First-principles data

Task: estimate the r2SCAN+rVV10 result for PaBaRbS4 (I4mm, #107).
Answer: electron effective mass 2.70 electron masses

Q: What does r2SCAN+U+rVV10 give for Cu4RbCl7 (Pmn21, #31)?
A: The formation energy is -0.99 eV per atom.

Task: estimate the r²SCAN result for Ba3In3Al2 (Cmcm).
Answer: nearest neighbours (In–Al) 2.91 Å and nearest neighbours (Ba–In) 3.50 Å

Task: estimate the r2SCAN+rVV10 result for Cd3AsI3 (Pm, #6).
Answer: hole mass (along b) 0.17 m_e, hole mass (at 11° from [10−1]) 2.6 m_e and hole mass (at 9° from [101]) 2.7 m_e

Task: estimate the r2SCAN+rVV10 result for ZrCeSe4 (C2/m, #12).
Answer: electron mass (along b) 6.9 m_e and electron mass (at 6° from c) 21 m_e

Q: What does r²SCAN give for AlZn2La5 (I4/mcm, #140)?
A: The nearest neighbours (La–Zn) is 3.15 Å and the nearest neighbours (La–Al) is 3.21 Å.

Task: estimate the r2SCAN+rVV10 result for Ba7AuSb2O2 (I4/mmm).
Answer: nearest neighbours (Ba–O) 2.65 Å, nearest neighbours (Ba–Sb) 3.51 Å and nearest neighbours (Ba–Au) 3.75 Å

Task: estimate the r²SCAN result for PtIrMg2 (P4/mmm, #123).
Answer: nearest neighbours (Mg–Ir) 2.69 Å and nearest neighbours (Mg–Pt) 2.69 Å